1. orthorhombic GeSiO₄ (space group Pmmm), Fe_Ge defect (site 1 of 2), 25% Fe substitution: r²SCAN total spin moment m_s of the cell 2 μB, maximum atom-resolved spin moment 1.683 μB
2. rhombohedral Al₃Ga₂As₄Sb (space group R3m): PET-MAD-S 1.6 (machine-learned potential) second-order elastic constant C44 34.54 GPa